| Formula | Space group | Functional | Remark | Formation energy [eV per atom] |
|---|---|---|---|---|
| ordered In0.5Ga0.5As | #156 | vdW-DF2 | - | -0.23 |
| Sn6H16O4P2 | P-1 | HSE06+D3(BJ) | doubtful: it includes the strain energy of another functional's geometry | -0.19 |
| Pt3PdSi4 | #2 | GGA-PBEsol | - | -0.72 |
| Cd2LaSrSi2 | #51 | r²SCAN+rVV10 | doubtful: it includes the strain energy of another functional's geometry | -0.48 |